First-principles data

DFT (r2SCAN) run on HfTi3O8 in P-1, no. 2 finished: formation energy = -3.40 eV per atom
r²SCAN+rVV10 run on AgCuInGaTe4 in I-4, no. 82 finished: volume = 30.0 Å³ per atom
vdW-DF3-opt2 run on LiNdTe5Se in Pmmn, no. 59 finished: density = 6.15 g/cm³, energy above competing phases = 64 meV/atom, states at Fermi level = 0.31 per eV per atom
DFT (r2SCAN) run on TiMnB4 in P6/mmm, no. 191 finished: formation energy = -0.72 eV per atom
r²SCAN+U run on Ba3NiO4 in R-3, no. 148 finished: shear modulus = 34 GPa, Young's modulus = 90 GPa
DFT (r2SCAN) run on Sr3Pb2Ti6SnO18 in P3m1, no. 156 finished: density = 6.18 g/cm³, cohesive energy = 6.09 eV/atom
hybrid DFT (HSE06) run on B3As2P in I-4m2, no. 119 finished: volume = 12.9 Å³ per atom
r²SCAN, for the best-conducting or the mean polarisation run on Mg2AlTi9N12 in R3m, no. 160 finished: energy of the lowest plasmon for the best-conducting or the mean polarisation = 2.06 eV
hybrid DFT (HSE06) run on MgSb2I2 in R-3m, no. 166 finished: least vertical distance from the electrons' band to the next, near its edge, in HSE06, up to 5 eV = 0.46 eV
hybrid DFT (HSE06) run on CaV2O6 in C2/m, no. 12, temperature: 300 finished: lattice thermal conductivity along c at 300 K by the Boltzmann equation in HSE06 = 2.81 W/(m K)
r²SCAN+D4 run on Sc3N2 in P-3m1, no. 164 finished: shear modulus = 81 GPa, Young's modulus = 202 GPa
r²SCAN+U run on Li2TiO3 in Cmc21, no. 36 finished: bulk modulus = 70 GPa
DFT (r2SCAN) run on Ti7Ge2N10 in P-3m1, no. 164 finished: width of the clear window above the lowest plasmon = 0.00 eV, width of the hyperbolic range of photon energy = 0.12 eV, chroma C* = 36, lightness L* = 54, redness a* = 34, yellowness b* = 11
revTPSS run on CsCl-type TaW finished: volume = 16.5 Å³ per atom
DFT (r2SCAN) run on KY2CCl2 in P63/mmc, no. 194 finished: shear modulus = 37 GPa, Young's modulus = 92 GPa
hybrid DFT (HSE06) run on CuAu-type AgInS2 finished: calculated band gap = 1.31 eV; vs expt.: AgInS2 (orthorhombic): band gap 1.98 eV (bulk value)
hybrid DFT (HSE06) run on CaIn2O4 in Fd-3m, no. 227 finished: calculated least direct gap = 3.57 eV; vs expt.: CaIn2O4 (Pnma): band gap 3.2 eV (powder, approximate, RuO2-loaded photocatalyst)
DFT (r2SCAN) run on MoReSi2 in P21 finished: volume = 13.9 Å³ per atom
r²SCAN+U run on FeSbO3 in Pnma, no. 62 finished: largest atomic moment = 3.95 μB, magnetisation = 0.00 T, lead of parallel spins over the best other order = -140 meV per magnetic atom
hybrid DFT (HSE06) run on Au7InGa3Rh3O14 in P-3 finished: calculated band gap with spin-orbit coupling = 1.54 eV
DFT (PBEsol) run on RhCuSi in Pnma, no. 62 finished: formation energy = -0.48 eV per atom
a thermal average over PBEsol's bands (fitted to HSE06's, with spin-orbit coupling) run on CaPo in Fm-3m, carriers: holes finished: holes' conductivity mass on HSE06's bands = 0.361 mₑ
DFT (r2SCAN) run on L21 Fe2TiSn finished: calculated band gap = 0.00 eV
r²SCAN+rVV10 run on LaTe in P63/mmc finished: density = 6.40 g/cm³, energy above competing phases = 84 meV/atom, cohesive energy = 5.10 eV/atom, states at Fermi level = 0.63 per eV per atom; vs expt.: LaTe (cubic, Fm-3m): density 6.68 g/cm³ (theoretical density)